Q: What does LAK on r2SCAN geometries give for a Zn atom (bonded to 4 O; 3.98 Å from the defect) at an O vacancy holding two H (charge 0; as two H on metals; the missing O was bonded to 1 Ga and 3 Zn; nearest metals Ga at 1.7 Å, Zn at 2.2 Å, Zn at 2.4 Å, Zn at 2.5 Å and Zn at 3.3 Å) in amorphous GaZnO_x (Ga/Zn = 1/2) (remark: such values missed their lab check; a learned potential made the glass; includes a lasting rearrangement of the glass; the sign means little, as η is near 1)?
A: The C_Q (e²qQ/h) of ⁶⁷Zn is 12.4 MHz.

Q: What does r²SCAN give for a Zn atom (bonded to 4 O; 3.58 Å from the defect) at interstitial H (charge -1; as a hydroxyl; nearest metals Zn at 2.6 Å, Ga at 2.6 Å, Zn at 2.7 Å, Zn at 2.8 Å and Ga at 2.9 Å) in amorphous Ga-Zn oxide (Ga:Zn = 1:1) (remark: such values missed their lab check; a learned potential made the glass; metals trap two of the electrons)?
A: The C_Q (e²qQ/h) of ⁶⁷Zn is 24.1 MHz and the EFG asymmetry parameter η is 0.65.

Q: What does r2SCAN with semicore states give for a Zn atom (bonded to 4 O at 1.92 to 1.98 Å) in amorphous GaZnO_x (Ga/Zn = 1/5) (no defects, quench #7) (remark: such values missed their lab check; a learned potential made the glass)?
A: The C_Q (e²qQ/h) of ⁶⁷Zn is -17.7 MHz.